First-principles data

Within r2SCAN+rVV10, the (510) facet of Zn2SnSb2 (zinc tin antimonide) (C2/m, No. 12) is found to have a WF of 4.25 eV.

Ba3MoO5 (I4/mcm) (double counting: following, bands: pbesol, kelvin: 600) was studied in PBEsol+DMFT at 600 K, paramagnetic, where its DMFT band gap in the paramagnetic phase equals 0.9 eV, its largest long-lived local moment along one axis in paramagnetic DMFT equals 1.65 Bohr magnetons and its max. local √⟨m_z²⟩ (DMFT) equals 2.06 Bohr magnetons.